First-principles data

Compound & Space group & System & Theory & Remark & Result \\
\hline
trigonal CoAg(11$\bar{2}$0) & P3m1 & film thickness 5.4 Å & HSE12 & doubtful: the cells may be in different spin or electronic states, so their differences needn't come from the stated change & density of electronic states g(E) within roughly 0.2 eV on either side of the Fermi level 0.295 states/eV per atom; spin polarisation in the vicinity of the Fermi level -7.26 %; largest local spin magnetic moment μ$_{spin}$ 2.081 μB \\
tetragonal ZrPd$_4$Zn$_5$(110) & P4/mmm & film thickness 6.5 Å & BEEF-vdW & doubtful & density of electronic states g(E) within roughly 0.2 eV on either side of the Fermi level 0.411 states/eV per atom \\
TaWMo2 & Imm2 & (010) surface, 9.0 Å film & vdW-DF-cx & - & density of electronic states g(E) within roughly 0.2 eV on either side of the Fermi level 0.697 states/eV per atom \\
hexagonal CaPtAs(11$\bar{2}$0) & P$\bar{6}$m2 & film thickness 10.5 Å & HSE06 hybrid DFT & - & density of electronic states g(E) within roughly 0.2 eV on either side of the Fermi level 0.212 states/eV per atom \\
orthorhombic TiCoAl(001) & Cmcm & film thickness 8.0 Å & DFT (PBEsol) & - & density of electronic states g(E) within roughly 0.2 eV on either side of the Fermi level 0.856 states/eV per atom \\
tetragonal CrNi$_2$(001) & I4/mmm & film thickness 16.0 Å & r2SCAN+rVV10 & - & density of electronic states g(E) within roughly 0.2 eV on either side of the Fermi level 1.172 states/eV per atom \\
orthorhombic Fe$_4$Co & Fmmm & - & optB88-vdW & - & density of electronic states g(E) within roughly 0.2 eV on either side of the Fermi level 0.988 states/eV per atom; spin polarisation in the vicinity of the Fermi level 7.80 %; largest local spin magnetic moment μ$_{spin}$ 2.402 μB \\
hexagonal Mg$_3$Sc$_3$Pd$_2$Au(10$\bar{1}$0) & P$\bar{6}$2m & film thickness 6.2 Å & r2SCAN+SOC & - & density of electronic states g(E) within roughly 0.2 eV on either side of the Fermi level 0.853 states/eV per atom \\
tetragonal Mg$_6$RhAg & I4/mmm & - & DFT (PBEsol) & - & density of electronic states g(E) within roughly 0.2 eV on either side of the Fermi level 0.338 states/eV per atom; shear modulus (VRH average) 31.82 GPa; polycrystalline Young's modulus (Hill) 79.88 GPa; stiffness matrix element C11 105.0 GPa; stiffness matrix element C12 26.75 GPa; stiffness matrix element C13 43.64 GPa \\
Hf3Ti3Ge2Si & P-62m & - & r2SCAN meta-GGA & - & density of electronic states g(E) within roughly 0.2 eV on either side of the Fermi level 0.471 states/eV per atom \\
LaNiGeN & P4/nmm & (100) surface, 5.7 Å film & DFT (PBEsol) & - & density of electronic states g(E) within roughly 0.2 eV on either side of the Fermi level 0.469 states/eV per atom \\
trigonal CoPtCu$_4$(10$\bar{1}$0) & P$\bar{3}$m1 & film thickness 6.7 Å & HSE12s & - & density of electronic states g(E) within roughly 0.2 eV on either side of the Fermi level 0.272 states/eV per atom; spin polarisation in the vicinity of the Fermi level -8.79 %; largest local spin magnetic moment μ$_{spin}$ 2.163 μB \\